According to HSE03, ZrSnS4 (Imma, orthorhombic) has a calculated smallest direct gap of 1.016 eV.